NdCdOBr3 (P-3m1), temperature: 300 by Boltzmann equation in r2SCAN+rVV10 → average κL at room temperature (BTE, r2SCAN) 3.30 W/mK, κ_lat along the lowest-conductivity axis (T = 300 K, BTE, r²SCAN) 0.40 W/mK, κL,max/κL,min (r2SCAN+vdW, 300 K) 11.9, r2SCAN+vdW average phonon linewidth-to-frequency ratio at room temperature 2.8 %, relative coherence contribution to the lattice thermal conductivity at room temperature (BTE, r2SCAN) 4 %
RaNiS2 (Cmcm) by Boltzmann equation in r2SCAN+rVV10 → average κL at room temperature (BTE, r2SCAN) 2.93 W/mK